We ran MACE-MPA-0 (machine-learned potential) on GeN<sub>8</sub>Sn<sub>5</sub> in Pm and found that its formation energy is 0.20 eV per atom.